Simulation summary

Zr4NiCu [I422], neutral Zr-on-Ni antisite, 24-atom cell; PBEsol; average DOS within approximately ±0.4 eV of the Fermi level 1.165 states/eV per atom
CsRbNbVN4 [F-43m]; HSE06; shear modulus (VRH average) 39.34 GPa; Hill Young's modulus EH 105.7 GPa; C11 145.6 GPa; C12 95.87 GPa; C44 53.48 GPa; Poisson's ratio (Hill) 0.343
Cu5ZnO8 [I-4m2]; optB86b-vdW; average DOS within approximately ±0.4 eV of the Fermi level 0.707 states/eV per atom; spin polarization near the Fermi level 27.05 %; largest single-site spin moment (m_max) 0.631 μ_B
FePd4 [I4/m]; r2SCAN; C13 166.7 GPa; C33 218.3 GPa; C44 84.48 GPa; largest single-site spin moment (m_max) 3.580 μ_B; Poisson's ratio (Hill) 0.366; longitudinal wave speed cL in a polycrystal 4.822 km s⁻¹
Sc2CoSi2 [P4/mbm]; r2SCAN; formation energy per atom -0.73 eV atom⁻¹
BaSrIrGa [R3m], (11-20) face, 8.7 Å film; MS1; average DOS within approximately ±0.2 eV of the Fermi level 0.716 states/eV per atom
Ca3PdIn3Ge2 [P-62m], (10-10) face, 18.9 Å film; PBEsol; work function Φ 3.28 eV
Ruddlesden–Popper Ba3Sn2O7, Bi at the Sn position, 1 in 4; r2SCAN; calculated gap between the highest occupied and lowest unoccupied levels 0.000 eV